BiPTe2I2 [Pm] by r2SCAN meta-GGA (remark: doubtful) => electron effective mass m* 0.35 m₀
Ba3SiSe2S2O [Cm, monoclinic] by r2SCAN meta-GGA (remark: doubtful: two programs disagree under PBEsol) => electron effective mass m* 0.86 m₀
AlPOSe3 [P1, triclinic] by DFT (PBEsol) (remark: doubtful) => electron effective mass m* 1.09 m₀
HgLiRbTe2 [Cmme, orthorhombic] by DFT (PBEsol) (remark: doubtful) => electron effective mass m* 0.31 m₀
Y3AlGeO8 [Cm] by DFT (PBEsol) => electron effective mass m* 0.47 m₀
ZnCd2MgSO3 [Pm, monoclinic] by DFT (PBEsol) => electron effective mass m* 0.15 m₀
potassium azide (KN3) [R-3m, rhombohedral] by DFT (PBEsol) => electron effective mass m* 1.09 m₀
ordered Ba3Mo0.5W0.5O6 [R-3, rhombohedral] by DFT (PBEsol) (remark: doubtful) => electron effective mass m* 1.57 m₀
ordered Ga0.625Al0.375P [P3m1, trigonal] by EV93 (remark: doubtful) => electron effective mass m* 0.37 m₀
CsFrAt2 [P4/mmm, tetragonal] by HLE17 => electron effective mass m* 0.29 m₀
ordered Mg0.4Cd0.4Hg0.2S [Imm2, orthorhombic] by DFT (PBEsol) => electron effective mass m* 0.17 m₀
GaCs2Cl5 [I4mm, tetragonal] by r2SCAN meta-GGA => electron effective mass m* 0.70 m₀